First-principles data

Calculations on a near-interface Si vacancy in HfSiO4/Si(001) (8.6 Å into the Si from interface 1, the upper (001) face of Si against HfSiO4, at a site bonded to 4 Si) with r2SCAN meta-GGA (remark: one site in one model; one charge is only metastable; the defect moves or rebonds away from this site; not converged with the cell's size; the same calculation in HSE06 missed its lab check) yield an ε(-1/-2) − E_VBM, Si of 0.79 eV. Calculations on P on Si's site near the interface of SiO2 on Si(001) (model 3) (0.3 Å into the Si from interface 1) with r2SCAN meta-GGA (remark: one site in one model; the same calculation in HSE06 missed its lab check) yield an ε(+1/0) − E_VBM, Si of 0.75 eV.